Computed values

According to r2SCAN meta-GGA, ordered Sc<sub>0.5</sub>Al<sub>0.5</sub>N (P4/mmm) has a m<sub>h</sub>* (harmonic average over directions) of 0.322 m0.
According to DFT-LDA, a free-standing 2D crystal of SnTe (tin monotelluride) (remark: doubtful) has a m<sub>h</sub>* (harmonic average over directions) of 0.040 m0.
According to DFT-LDA, MgSiAs2 (Pna21) has a m<sub>h</sub>* (harmonic average over directions) of 0.282 m0.
At the LAK level, BaAg<sub>2</sub>GeS<sub>4</sub> (I-42m) (+3% biaxial strain in the (001) plane, other dimensions held) shows a m<sub>h</sub>* (harmonic average over directions) of 0.628 m0, an E(ε) − E(0) of 15.84 meV/atom and an average in-plane stress (tensile positive) of 3.166 GPa.
At the TPSS level, TiSiC<sub>2</sub> (R3m) shows a m<sub>h</sub>* (harmonic average over directions) of 1.413 m0.
At the PBE+D4 level, zinc-blende InP (F-43m) (+1% biaxial strain in the (001) plane) shows a m<sub>h</sub>* (harmonic average over directions) of 0.109 m0, an E(ε) − E(0) of 1.320 meV/atom and an average in-plane stress (tensile positive) of 0.826 GPa. In the lab, unstrained InP (F-43m) shows a hole mass of 0.6 m_e (298 K, density-of-states).
At the LAK level, tetragonal CsF6Rb2Sc (I4/m) (+2.4% (110) biaxial strain, out-of-plane dimension fixed) (remark: doubtful) shows a m<sub>h</sub>* (harmonic average over directions) of 4.368 m0.
According to rev-vdW-DF2, MgGeO<sub>2</sub> (P4mm) has a m<sub>h</sub>* (harmonic average over directions) of 1.619 m0.